First-principles data

cubic Mg-Pt-In compound MgPtIn (#216) was studied in LAK, where its density of states within about 0.2 eV of the Fermi level equals 0.438 states/eV per atom and its mean Fermi velocity equals 9.054 10⁵ m/s.